First-principles data

Crystal & Functional & Remark & Young's modulus [GPa] & Mean bond length [Å] & Formation energy [eV/atom] & Pressure [GPa] \\
\hline
a-Si$_{73}$C$_{27}$ (2.321 g/cc) & r2SCAN+rVV10 & a learned potential made the glass & 138.051 & 2.147 & 0.288 & -5.185 \\
amorphous Si84C9O7 at 2.411 g/cm³ & r2SCAN+rVV10 & a learned potential made the glass & 130.179 & 2.233 & -0.039 & -1.398 \\